[r²SCAN] Si-I, arsenic–carbon complex (As_Si–C_i), charge -1, Cs symmetry, local vibrational mode: the 2nd highest of 2, mainly a stretch of As-C: proportion of the vibrational mode's kinetic energy localised on the carbon of the defect = 0.85, fraction of the mode's kinetic energy on a Si atom 1.82 Å from the defect's C atom = 0.07, normalized kinetic energy distribution (KED) weight in the mode for a neighboring As atom 1.88 Å away from the defect's C = 0.06, angle between ⟨100⟩ and the displacement of the defect C atom = 7 degrees
[detailed balance with unit sticking on r2SCAN+rVV10//rev-vdW-DF2] surface-bound Si2H6 on IrSi (011) in the b < a < c axis setting, Si-terminated (remark: the same calculation in rev-vdW-DF2 missed its lab check on binding energies; some starts fell apart, so it may be short-lived): log10 of the rate constant for desorption in s⁻¹ at 200 °C = 10.2, log10 of the rate constant for desorption in s⁻¹ at 300 °C = 11.1, log10 of the rate constant for desorption in s⁻¹ at 400 °C = 11.6
[HSE06] ordered Ga0.125Al0.875N (Cm), chromium substituting for gallium (CrGa), ordered alloy, chemical potentials referenced to the elemental phases (remark: a hybrid suits this metal reservoir poorly; not checked against measurements): E_form at the VBM (q = -2) = 9.77 eV
[LC-ωPBE-D3(BJ)/SMD//B3LYP-D4] Si(NH2)2F-NHSiH3 + NH3 reaction in water (Si–N bond breaking, silicon nitride cluster model), 3 additional explicit water molecules, 1 M etchant, associative mechanism (remark: this method missed its lab check): G_rel of the reactant complex (RC) at 25 °C, with the infinitely separated reactants set to zero = 30.1 kJ mol⁻¹, Gibbs free energy at 25 °C of adduct intermediate Int1 referenced to the infinitely separated reactants = 23.6 kJ mol⁻¹, Gibbs free energy of the second transition state (H transfer) relative to the separated reactants at 25 °C = 23.3 kJ mol⁻¹, G(INT2, adduct) − G(separated reactants) at 25 °C = -17.7 kJ mol⁻¹, ΔG‡ for Si-N bond formation via TS3 measured from the separated reactants at 25 °C = 49.3 kJ mol⁻¹, Int3 adduct free energy vs. free reactants (25 °C) = 29.2 kJ mol⁻¹
[rev-vdW-DF2] the reaction Al(CH3)ClI* → AlClI* + CH3* on Al-terminated Al3Ta(110) (remark: this method puts whole depositions too far uphill): ΔrE for separately adsorbed species = 0.57 eV
[LAK on r2SCAN geometries] InGaZnO4 with an amorphous structure, Zn atom (bonded to 4 O; 3.88 Å from the defect) at interstitial H (charge +1; as a hydroxyl; nearest metals Zn at 2.2 Å, Ga at 2.4 Å, In at 2.7 Å, Ga at 2.8 Å and In at 2.9 Å) (remark: such values missed their lab check; a learned potential made the glass): ⁶⁷Zn quadrupole coupling constant (C_Q) = -18.5 MHz
[ωB97M-V without VV10//ωB97X-D3(BJ)] gaseous IrH(CO)2, name: dicarbonylhydridoiridium (remark: not checked against measurements): rotationally averaged electronic polarisability in the static limit = 11.0 Å3
[B2GP-PLYP-D3(BJ)//ωB97X-D3(BJ)] the gas-phase ion-pair formation e⁻ + TeH(NCO) → TeH⁺ + NCO⁻ + e⁻ (remark: not checked against measurements): thermochemical threshold Eth(0 K) = 7.89 eV
[r²SCAN] aluminum arsenide (AlAs) (F-43m), Ge_Al at the (111) intrinsic stacking fault, charge state +1: Bader charge of Ge at the site nearest the fault plane = 0.56 e, distance between germanium and its closest atom, for Ge on the site nearest the fault plane = 2.46 angstrom, Q_Bader(Ge), far from the fault = 0.55 e, nearest-neighbor distance of Ge far from the fault = 2.461 angstrom
[scalar-relativistic r2SCAN] isolated Ar⁰–Tc⁰ atom pair, lowest-lying state found, measured from the free-atom dissociation limit (remark: not checked against measurements): interaction energy at a separation of 0.25 Å = 8300.1 eV, interaction energy at a separation of 0.3 Å = 5492.0 eV, interaction energy at a separation of 0.35 Å = 3823.6 eV, interaction energy at a separation of 0.4 Å = 2659.5 eV, interaction energy at a separation of 0.45 Å = 1900.9 eV, interaction energy at a separation of 0.5 Å = 1400.9 eV
[rev-vdW-DF2] the reaction CH3N(CH3)CHC(CH3)(O)O* → CH3N(CH)CH3* + CH3C(O)O* on Cu(111) (remark: this method missed its lab check): intrinsic activation energy of the surface step, from the adsorbed reactant = 0.53 eV
[LAK on r2SCAN geometries] In-Ga-Zn oxide (amorphous, 2:1:1 metal atomic ratio), O atom (bonded to 2 In and 2 Ga; to 1 In and 2 Ga without the defect; 2.58 Å from the defect) at interstitial H (charge -1; as H on metal; nearest metals Ga at 1.8 Å, In at 2.1 Å, Zn at 2.6 Å, Zn at 2.7 Å and In at 3.0 Å) (remark: such values missed their lab check; a learned potential made the glass; usually not the lowest form at this charge): ¹⁷O C_Q = 4.23 MHz